According to DFT-r2SCAN, monoclinic Fe2SrO4 (P21/c, No. 14) has a magnon bandwidth of 155 meV, a speed of the fastest magnons of 42 km s⁻¹ and a minimum magnon velocity v_min of 34 km s⁻¹.

According to DFT-r2SCAN, cubic PbCo6Y12 (Im-3, No. 204) has a magnon bandwidth of 337 meV.

According to DFT-r2SCAN, rhombohedral Ti4BaSe8 (R-3m, No. 166) has a magnon bandwidth of 454 meV.

At the DFT-r2SCAN level, manganosite (MnO) shows a magnon bandwidth of 41 meV, a speed of the fastest magnons of 16 km s⁻¹ and a minimum magnon velocity v_min of 10 km s⁻¹.